First-principles data

DFT-r2SCAN run on tetragonal BaFeCoP2 [I-4m2] finished: bulk modulus B_0 = 68 GPa
DFT-r2SCAN run on tetragonal BaRu2AsP [I4mm] finished: bulk modulus B_0 = 91 GPa
DFT-r2SCAN run on monoclinic Hf3SnO8 [P2] finished: bulk modulus B_0 = 191 GPa
DFT-r2SCAN run on B2 FeRh [Pm-3m] finished: bulk modulus B_0 = 216 GPa
DFT-r2SCAN run on tetragonal ZrFe4B2 [P4_2/mnm] finished: bulk modulus B_0 = 186 GPa
DFT-r2SCAN run on hexagonal perovskite Ba3DyRu2O9 finished: bulk modulus B_0 = 132 GPa
DFT-r2SCAN run on orthorhombic HfTaB2 [Amm2] finished: bulk modulus B_0 = 245 GPa
DFT-r2SCAN run on orthorhombic V3GeN [Cmcm] finished: bulk modulus B_0 = 210 GPa
DFT-r2SCAN run on orthorhombic LiRh3 [Imm2] finished: bulk modulus B_0 = 200 GPa
DFT-r2SCAN run on monoclinic Zr2W2C3 [C2/m] finished: bulk modulus B_0 = 235 GPa
DFT-r2SCAN run on orthorhombic BaRu2Si2 [Fddd] finished: bulk modulus B_0 = 116 GPa
DFT-r2SCAN run on Sr2NiIn2Sn4 [I4/mmm] finished: bulk modulus B_0 = 52 GPa
DFT-r2SCAN run on orthorhombic Y2RhAuAl4 [Amm2] finished: bulk modulus B_0 = 98 GPa
DFT-r2SCAN run on orthorhombic Sm3ReO7 [Amm2] finished: bulk modulus B_0 = 133 GPa
DFT-r2SCAN run on BiTi4N2S [P-6m2] finished: bulk modulus B_0 = 157 GPa
DFT-r2SCAN run on monoclinic Ba3Pt2Zn4 [C2/m] finished: bulk modulus B_0 = 42 GPa
DFT-r2SCAN run on tetragonal Sr2RhO4 [I4/mmm] finished: bulk modulus B_0 = 141 GPa
r2SCAN+rVV10 run on rhombohedral YInS2 [R3m] finished: bulk modulus B_0 = 44 GPa
DFT-r2SCAN run on tetragonal Zr5Ge2Sb [I4/mcm] finished: bulk modulus B_0 = 125 GPa
DFT-r2SCAN run on tetragonal ZrCuGe2 [P4/nmm] finished: bulk modulus B_0 = 126 GPa
r2SCAN+rVV10 run on beta-K2SO4-type Cs2ZnCl4 finished: bulk modulus B_0 = 16 GPa
DFT-r2SCAN run on orthorhombic Pd6Au5Bi [Immm] finished: bulk modulus B_0 = 154 GPa
r2SCAN+rVV10 run on tetragonal TmAgTe2 finished: bulk modulus B_0 = 51 GPa
DFT-r2SCAN run on monoclinic Ba3O2(PO4) [Cm] finished: bulk modulus B_0 = 49 GPa